Task: estimate the PBEsol result for CuBaTeF (space group P4/nmm, No. 129).
Answer: cell volume per atom 22.0 Å³/atom